Simulation summary

Task: estimate the HSE06-D3(BJ)//r2SCAN+rVV10 result for the etch step (*Ge)Ge(OH)3 + H2O(g) → *GeH + Ge(OH)4(g) (H2O breaking the last Ge-Ge back bond) on Ge(111):H (1 H per top Ge) (supercell cross-section 1.25 nm²) (remark: its k-points omit Γ, so the gap may be too wide).
Answer: theoretical pre-reaction bandgap of the thin slab with surface states 1.82 eV, highest occupied level of the slab relative to the vacuum level before reaction -5.00 eV, lowest unoccupied level of the slab relative to the vacuum level before reaction -3.18 eV, theoretical energy gap Eg of the thin slab with its surface states at the transition state 1.79 eV, theoretical thin-slab band gap including surface states after the reaction step and removal of any gaseous product 1.82 eV and vacuum-aligned highest occupied level of the product slab, free of gaseous products -4.87 eV

Q: What does r2SCAN+rVV10 give for a C atom (bonded to 3 H and F) of intact adsorbed CH3F on hydroxylated monoclinic HfO2(-111) surface (2.3 terminal OH/nm², 2.3 bridging OH/nm²) (adsorbate coverage of 0.76 per nm²)?
A: The d(C–H) is 1.09 angstrom, the d(C–F) is 1.43 angstrom and the height above the topmost non-hydrogen atom of the adsorbate-free surface is 1.3 angstrom.